Simulation summary

Q: What does DFT-r2SCAN give for Au2Al3Zn in No. 224 (remark: doubtful)?
A: The average DOS within approximately ±0.4 eV of the Fermi level is 0.339 states/eV per atom.

Task: estimate the DFT-PBEsol result for BaSrRu2O6 in P63/mmc (at 4 GPa).
Answer: average DOS within approximately ±0.4 eV of the Fermi level 0.581 states/eV per atom

Task: estimate the TM result for PdPt3Ge8 in No. 221.
Answer: average DOS within approximately ±0.4 eV of the Fermi level 0.483 states/eV per atom

Q: What does SCAN give for Zr3PdNi3Bi4 in No. 6?
A: The average DOS within approximately ±0.4 eV of the Fermi level is 0.467 states/eV per atom.